Computed values

Within PBE0-D3(BJ)//ωB97X-D3(BJ), the gas-phase dissociation Ru(CO)4(py) → Ru(CO)3(py) + CO (py: pyridine) (remark: not checked against measurements) is found to have a ΔE_diss(0 K) of 1.25 eV. Within rev-vdW-DF2, the reaction SiH4* → SiH3* + H* on Si-terminated tetragonal MoSi2(112) precovered with 3.6 (Cp) per nm² (1.65 nm² cell) (remark: the barrier may be too high, as the path starts above the reactants' lowest state; the layer rearranges into a higher form than its reference, and a lower one may exist; the search may have missed a lower arrangement of the layer) is found to have a stretched Si-H bond length in the TS geometry (bond breaking) of 1.76 Å, a ν_imag of the transition state (magnitude, slab frozen) of 262 cm⁻¹, a net charge on the adsorbate at the saddle point (Bader partitioning) of -0.35 e and a ZPVE correction to the forward barrier height of -0.05 eV. the fifth transition state in the aqueous cleavage of the Si-N bond of Si(NH2)2(OH)-N(SiH3)2 (a cluster model of silicon nitride) by H2F3⁻ (3 further explicit waters, etchant at 1 mol/L, associative path; at this point: H transfer) was studied in B3LYP-D4/C-PCM, where its Si–N distance to the leaving group equals 2.040 Å and its imaginary frequency magnitude equals 943 cm⁻¹. Within r²SCAN, Ti incorporated on the Hf sublattice next to Mg incorporated on the Hf sublattice in monoclinic HfO2 in P2_1/c (net magnetization 0 μB (q = 0), 1 μB (q = -1), metastable geometry for q = -1) (remark: one charge is never the lowest (negative U); such energies were too low in their lab check) is found to have an Eem for electron capture at q = 0 (vertical, if radiative) of 0.56 eV. Within r2SCAN-D4/SMD//B3LYP-D4 with no outer waters, the aqueous conversion of [Hf(C2H4NO2)(OH)(H2O)4]²⁺ (pentagonal bipyramidal, singlet, ligand bound by 1 O on N and 1 carbonyl O, protonated at amide N) to [Hf(C2H4NO2)(OH)(H2O)5]²⁺ (dodecahedral, singlet, ligand bound by 1 O on N and 1 carbonyl O, protonated at amide N) (balanced by liquid water; ligand, in any protonation state: acetohydroxamate) (remark: not checked against measurements) is found to have a standard Gibbs energy change at 25 °C of 14.3 kJ mol⁻¹. A Ga atom (neighbours O at 1.86, 1.90, 1.90, 1.91 and 2.05 Å; nearest metal Ga at 2.67 Å; 2.1 Å from the defect) at an O vacancy (charge +2; the missing O was bonded to 3 Ga; nearest metals Ga at 2.1 Å, Ga at 2.5 Å, Ga at 2.8 Å, Ga at 3.1 Å and Ga at 3.2 Å) in amorphous oxide of In and Ga in the atomic ratio 1:5 was studied in LAK ΔSCF on r2SCAN geometries (remark: not checked against measurements; a learned potential made the glass; without the cell's charged background, about 0.2 eV higher per unit of positive charge), where its EB(Ga 2p) − ⟨EB(Ga 2p, defect-free film)⟩ equals -0.03 eV. Within r²SCAN, an ordered alloy with Ru on 1 of 16 W sites in W in Im-3m (neutral W15Ru supercell, space group Pm-3m) is found to have an average lattice parameter a referred to the host unit cell of 3.158 Å. the reaction AlH3(N(CH3)3)* → AlH2(N(CH3)3)* + H* on Al-terminated θ-CuAl2(001) precovered with 1.1 iPr-amd per nm² (1.83 nm² cell, iPr-amd: N,N'-diisopropylacetamidinate) was studied in optB88-vdW//rev-vdW-DF2 (remark: the same calculation in rev-vdW-DF2 missed its lab check on clean surfaces' barriers; the saddle is mainly another motion than the bond's breaking), where its ETS − EIS, with the adsorbed reactant as initial state equals 0.65 eV and its saddle-point energy with respect to the gaseous reactant equals -0.81 eV. An O atom (bonded to 2 Ga and 2 Zn; 3.86 Å from the defect) at interstitial H (charge +1; as a hydroxyl; nearest metals Zn at 2.3 Å, Zn at 2.4 Å, Zn at 2.6 Å, In at 2.8 Å and Zn at 3.0 Å) in amorphous phase of In-Ga-Zn-O with 5:1:3 cation stoichiometry was studied in HSE06 on r2SCAN geometries (remark: such values missed their lab check; a learned potential made the glass), where its ¹⁷O C_Q equals 1.62 MHz. gaseous HfCp2Me2 (name: bis(cyclopentadienyl)dimethylhafnium) was studied in G0W0@ωB97X-D3(BJ)//ωB97X-D3(BJ) (remark: not checked against measurements), where its EB of occupied level 1 (numbered from the HOMO, degenerate levels grouped) equals 8.6 eV, its EB of occupied level 2 (numbered from the HOMO, degenerate levels grouped) equals 8.8 eV, its EB of occupied level 3 (numbered from the HOMO, degenerate levels grouped) equals 9.1 eV, its EB of occupied level 4 (numbered from the HOMO, degenerate levels grouped) equals 9.5 eV, its EB of occupied level 5 (numbered from the HOMO, degenerate levels grouped) equals 12.7 eV and its EB of occupied level 6 (numbered from the HOMO, degenerate levels grouped) equals 13.0 eV. the product complex for the gas-phase ligand-exchange reaction YCl3 + AlI3 → YCl2I + AlClI2 (singlet spin state) was studied in ωB97X-D3(BJ), where its r(Y–Cl) of the scissile bond equals 2.83 Å, its Mayer bond order of the Y–Cl bond broken in the reaction equals 0.35, its r(Al–I) of the scissile bond equals 5.22 Å, its Mayer bond order of the Al–I bond broken in the reaction equals 0.00, its Y–I distance (bond formed in the reaction) equals 2.76 Å and its MBO(Y–I) for the bond formed during the reaction equals 1.12. the surface reaction SiClI2_ads → SiClI_ads + I_ads on Ti5Si3(0001), Si/Ti termination was studied in harmonic transition-state theory on optB88-vdW//rev-vdW-DF2 (remark: the same calculation in rev-vdW-DF2 missed its lab check on barriers; the program warned about an electronic state), where its log10 of the rate constant of the forward reaction in s⁻¹ at 200 °C equals 6.6, its log10 of the rate constant of the forward reaction in s⁻¹ at 300 °C equals 7.6, its log10 of the rate constant of the forward reaction in s⁻¹ at 400 °C equals 8.4 and its log10 of the reverse rate constant in s⁻¹ at 300 °C, per site at unit coverages equals -5.2. the third transition state in the aqueous oxidation of the Ge-Si bond of Ge(SiH3)3-SiH3 (a cluster model of SiGe) by H2O2 with NH3 (3 further explicit waters, etchant at 1 mol/L, its parts already together, multistep oxidation; at this point: Ge-O forms and O-O breaks) was studied in B3LYP-D4/C-PCM, where its Ge–Si distance to the leaving group equals 5.271 Å, its imaginary frequency magnitude equals 336 cm⁻¹, its internuclear distance of the nascent Ge–O bond equals 2.894 Å and its entering group–reaction centre–leaving group angle equals 14 deg. Within DD-PBE0 on HSE06 geometries, F on O's site next to Ti on Zr's site in monoclinic ZrO2 in P21/c (charge 0, spin 1/2, on the O site with 3 Zr at a mean 2.09 Å, about C1 symmetry, nucleus: Zr with 7 O at 2.07 to 2.26 Å, 3.41 Å from the atom with the most spin) (remark: hardly checked against measurements for such a metal; the isotropic part is numerically unsure by about 3 MHz; the isotropic part lacks core polarization) is found to have an a_iso(⁹¹Zr) of -3.83 MHz. A Ga atom (bonded to 4 O at 1.85 to 1.89 Å) in amorphous In-Ga-Zn oxide (In:Ga:Zn = 1:4:1) (defect-free, quenched sample 3) was studied in LAK on r2SCAN geometries (remark: such values missed their lab check; a learned potential made the glass), where its ⁷¹Ga QCC (C_Q) equals 16.9 MHz. A recoiling F atom in AlF3 (α-AlF3 structure, bonded to 2 Al, 176-atom cell at 0 K, kicked along [-0.58 -0.37 0.94 1], 82° from pointing at a bonded neighbour, on a line that passes 0.9 Å from the F atom 2.8 Å ahead, one trajectory after a recoil of 18.8 eV) was studied in r2SCAN molecular dynamics, where its distance of the primary knock-on atom (PKA) from its initial position at 30.89 fs equals 2.51 Å, its distance of the primary knock-on atom (PKA) from its initial position at 44.8 fs equals 2.84 Å, its distance of the primary knock-on atom (PKA) from its initial position at 69.83 fs equals 2.85 Å, its distance of the primary knock-on atom (PKA) from its initial position at 101.85 fs equals 3.05 Å, its distance of the primary knock-on atom (PKA) from its initial position at 152.94 fs equals 2.68 Å and its distance of the primary knock-on atom (PKA) from its initial position at 226.49 fs equals 2.33 Å. Within r2SCAN ΔSCF on r2SCAN+rVV10 geometries, a surface F atom (bonded to Zn, and to Hf of the adsorbate; 0.3 Å below the adsorbate-free surface's top heavy atom) beside intact adsorbed HfCl4 on wurtzite ZnO(10-10) fluorinated to 11.9 F/nm² (coverage = 0.75/nm2) (remark: its lab check passed, but had no case like this; the surface is metastable, as it has a lower form; at best metastable, as a reacted form is lower; a bond of the surface opens) is found to have a F 1s binding energy (referenced to the vacuum level of the adsorbate-free surface, calibrated to one measured line) of 692.10 eV. An N atom (bonded to 2 C and W, and to Ru of the surface) of intact adsorbed W(NtBu)2(NMe2)2 on clean Ru(0001) surface (coverage = 0.63/nm2) was studied in r2SCAN ΔSCF on r2SCAN+rVV10 geometries (remark: its lab check passed, but had no case like this; partly dissociated, with a bond stretched by over 18%; at best metastable, as a reacted form is lower), where its N 1s BE (vs. EF, one-point calibration to experiment) equals 398.02 eV. A N monovacancy next to Cd incorporated on the Ga sublattice in GaN (charge +1, spin 1/2, about Cs symmetry, nucleus: Ga with 3 N at 1.89 to 1.90 Å, 3.18 Å from the atom with the most spin, mean of 2 alike) was studied in DD-PBE0 on HSE06 geometries (remark: this charge is never the stable one), where its ⁶⁹Ga quadrupole coupling constant equals 80.6 MHz and its spin-up minus spin-down electron count in the atom's Voronoi cell equals 0.145 electrons. the reaction of Mo(NH2)2Cl2 with NH3 to form Mo(NH2)3Cl and HCl in the gas phase was studied in CCSD(T)//ωB97X-D3(BJ) (remark: the same calculation in ωB97M-V missed its lab check on transition metals' reaction enthalpies), where its ΔrH(298 K) equals 71.4 kJ mol⁻¹. Within r2SCAN+rVV10 + transition-state theory with a kT/h prefactor, a Si dangling bond (backed by three Si, a centre of the Pb family) near the interface of SiO2 on biaxially strained Si0.75Ge0.25(110) (in-plane lattice constant of Si) (0.9 Å into the Si0.75Ge0.25 from interface 1, total charge 0, reaction: Si-H + H2O → Si-OH + H2) (remark: one path at one site in one model; not checked against measurements) is found to have a log10 of the ZPE-corrected forward rate constant in s⁻¹ at 125 °C of -4.5, a log10 of the ZPE-corrected forward rate constant in s⁻¹ at 400 °C of 2.9, a log10(k_rev/s⁻¹) with zero-point energy correction at 125 °C of -11.1 and a log10(k_rev/s⁻¹) with zero-point energy correction at 400 °C of -1.1. octafluorocyclobutane adsorbed on hydroxylated bixbyite Y2O3(111), with 3.1 bridging OH per nm² (coverage 0.52 per nm², intact) was studied in r2SCAN+rVV10, where its surface deformation energy equals 0.01 eV, its distortion energy of the adsorbate, E_dist,ads equals 0.03 eV, its ΔE_int of the deformed adsorbate and slab equals -0.63 eV and its nonlocal dispersion contribution to the adsorption energy equals -0.33 eV. Within r²SCAN, an In atom (bonded to 7 O; 3.62 Å from the defect) at an O vacancy (charge 0; the missing O was bonded to 3 In and 1 Zn; nearest metals In at 2.0 Å, In at 2.2 Å, In at 2.5 Å, Zn at 3.3 Å and In at 3.5 Å) in amorphous In-Zn oxide (In:Zn = 5:1) (remark: not checked against measurements; a learned potential made the glass; it may ionize in a larger cell; with the core hole its sign may differ) is found to have an initial-state ΔBE(In 1s) vs. the In mean in the defect-free film of -0.17 eV and a defect-induced initial-state shift in the In 1s binding energy of the same atom of 0.01 eV. Co substituting for Al at the coincidence interface of Al-terminated θ-CuAl2(001) with Ti(0001) (A = 1.08 nm² per solute, coincidence lattice of 3:15 surface meshes, azimuthal rotation 15°, Ti strained by 0.1% and -3.6%) was studied in r²SCAN (remark: this method missed its lab check; an idealized interface, with no sites tried inside the Ti; the partner has distorted; may depend strongly on the coverage; the host has moments that may be an artifact; the interface was relaxed in a higher electronic state; the conductor would break within itself first; the fracture surfaces are metastable), where its Δ(2γ_int) per solute atom in the Rice-Wang model, solute on the Ti fracture surface (negative = embrittling) equals 1.01 eV and its Δ(2γ_int), solute on the Ti fracture surface equals 0.15 J/m2.